Calculated properties

With r²SCAN+rVV10, we obtain for AlMg₂NaTe₄ (I4̄2m, no. 121) a shear modulus of 10 GPa and an E-modulus of 27 GPa.